DFT results

| Crystal | Symmetry | System | Functional | Remark | Result |
|---|---|---|---|---|---|
| zirconium niobium nitride (ZrNbN₂) | R3̄m | - | LDA (VWN) | - | density of states within about 0.4 eV of the Fermi level 0.396 states/eV per atom |
| sodium manganese vanadium fluoride (NaMnVF₆) | P4₂nm | - | GGA-PBEsol | - | density of states within about 0.4 eV of the Fermi level 0.458 states/eV per atom; spin polarisation near the Fermi level 100 %; largest spin moment on one atom 4.110 μB |
| niobium vanadium oxide (Nb₃VO₈) | Cmmm | - | optB88-vdW | not the ground state | density of states within about 0.4 eV of the Fermi level 0.492 states/eV per atom; spin polarisation near the Fermi level 28.28 %; largest spin moment on one atom 1.960 μB |
| MgAg2SiTe4 | Ama2 | - | GGA-PBEsol | doubtful | density of states within about 0.4 eV of the Fermi level 0.318 states/eV per atom |
| VGe₂Sb | P3m1 | at 2 GPa | r²SCAN+D3(BJ) | - | density of states within about 0.4 eV of the Fermi level 0.580 states/eV per atom |
| titanium cobalt nickel germanide (Ti₂CoNiGe₂) | Pmn2₁ | biaxial ε∥ = -1.2%, (001) plane | r2SCAN meta-GGA | - | density of states within about 0.4 eV of the Fermi level 0.673 states/eV per atom |
| vanadium tungsten niobium sulfide (VW₂NbS₈) | P3m1 | - | vdW-DF2 | doubtful: the average over energy may be far from the value at the Fermi level itself, and can even change the other way | density of states within about 0.4 eV of the Fermi level 0.295 states/eV per atom; spin polarisation near the Fermi level -14.19 % |
| CoAg3Cu2Sn6 | P-3m1 | +3% uniaxial strain along [11-20] | r²SCAN+rVV10 | - | density of states within about 0.4 eV of the Fermi level 0.428 states/eV per atom |
| chromium titanium tungsten nitride (CrTiWN₃) | P3m1 | - | GGA-PBEsol | doubtful | density of states within about 0.4 eV of the Fermi level 0.750 states/eV per atom |
| TaGeSi | Pmc2₁ | fixed MoGeSi cell | GGA-PBEsol | - | density of states within about 0.4 eV of the Fermi level 0.437 states/eV per atom |
| tantalum germanide (TaGe) | Cmmm | - | GGA-PBEsol | - | density of states within about 0.4 eV of the Fermi level 0.836 states/eV per atom |
| Cu2TeSe | P-6m2 | - | r2SCAN meta-GGA | - | density of states within about 0.4 eV of the Fermi level 0.339 states/eV per atom |
| ordered Sn₀.₂₅Si₀.₂₅Ge₀.₅ | Cm | - | GGA-PBE | - | density of states within about 0.4 eV of the Fermi level 0.090 states/eV per atom; energy relative to the Cm order with 61% unlike pairs 23.04 meV/atom |
| ordered TiGe₀.₅Si₁.₅ | C222 | under +5.4% shear between [010] and [001] | LDA (VWN) | - | density of states within about 0.4 eV of the Fermi level 0.375 states/eV per atom |
| cobalt zinc oxide (Co₂ZnO₃) | C2/m | moments aligned ferromagnetically | WC | - | density of states within about 0.4 eV of the Fermi level 0.658 states/eV per atom; spin polarisation near the Fermi level -79.65 %; largest spin moment on one atom 2.537 μB |
| calcium lanthanum germanide (Ca₃LaGe₈) | P4̄m2 | +1% biaxial strain parallel to (100), zero out-of-plane strain | GGA-PBE | - | density of states within about 0.4 eV of the Fermi level 0.350 states/eV per atom; energy relative to the unstrained cell 1.607 meV/atom; mean in-plane stress, positive in tension 1.196 GPa |
| tantalum molybdenum rhenium sulfide (TaMo₂ReS₈) | P2/m | at 1.5 GPa | r²SCAN+rVV10 | - | density of states within about 0.4 eV of the Fermi level 0.531 states/eV per atom |
| lanthanum manganese iridium germanide (La₂Mn₃Ir₃Ge₄) | P2/m | biaxial ε∥ = +0.75%, (001) plane | r2SCAN meta-GGA | - | density of states within about 0.4 eV of the Fermi level 0.540 states/eV per atom; spin polarisation near the Fermi level -13.55 %; largest spin moment on one atom 3.225 μB |
| gadolinium erbium vanadium oxide (GdErV₂O₈) | I4̄m2 | - | r2SCAN meta-GGA | doubtful: the run may have ended in a false, metastable or unconverged electronic or spin state | density of states within about 0.4 eV of the Fermi level 0.235 states/eV per atom; spin polarisation near the Fermi level -100 % |
| Mn-Co-Pt-Ni compound MnCoPtNi₅ | Immm | - | GGA-PBEsol | - | density of states within about 0.4 eV of the Fermi level 1.252 states/eV per atom; spin polarisation near the Fermi level -41.78 %; largest spin moment on one atom 3.278 μB |
| RhTe2 | Pa-3 | - | MS2 | - | density of states within about 0.4 eV of the Fermi level 0.639 states/eV per atom |
| hollandite-type RbRu₄O₈ | - | - | GGA-PBEsol | - | density of states within about 0.4 eV of the Fermi level 0.639 states/eV per atom |
| niobium vanadium selenide (Nb₄VSe₈) | P6₃/mmc | - | r²SCAN+D3(BJ) | - | density of states within about 0.4 eV of the Fermi level 0.354 states/eV per atom; spin polarisation near the Fermi level 16.38 %; largest spin moment on one atom 1.904 μB |
| Ir-Sn compound Ir₅Sn₇ | I4mm | biaxial ε∥ = -4.5%, (001) plane | GGA-PBEsol | - | density of states within about 0.4 eV of the Fermi level 0.324 states/eV per atom |